Compound	Case	Theory	Remark	Result
H elimination step Mo(N(CH₃)₂)4(ad) → Mo(CH₃NCH₂)(N(CH₃)₂)3(ad) + H(ad) on O-modified Mo(110) (11.4 O adatoms/nm²)	supercell area of 1.75 nm²	r²SCAN+rVV10//rev-vdW-DF2	the same calculation in rev-vdW-DF2 missed its lab check on clean surfaces' barriers; includes a transfer of charge that depends on the cell, and is probably overstated; an adsorbed state may be short-lived; it may split as it lands; the layer has a lower arrangement that the search missed	intrinsic activation energy of the surface step, from the adsorbed reactant 0.66 eV
CHCCHC(ads) → CCHCC(ads) + H(ads) on the Ir(211) surface	-	optB88-vdW//rev-vdW-DF2	the same calculation in rev-vdW-DF2 missed its lab check	intrinsic activation energy of the surface step, from the adsorbed reactant 1.13 eV
AlH₂F(ads) → AlH₂(ads) + F(ads) on the Ru(0001) surface	-	r²SCAN+rVV10//rev-vdW-DF2	the same calculation in rev-vdW-DF2 missed its lab check	intrinsic activation energy of the surface step, from the adsorbed reactant 2.03 eV; E_TS relative to the gas-phase reactant -1.99 eV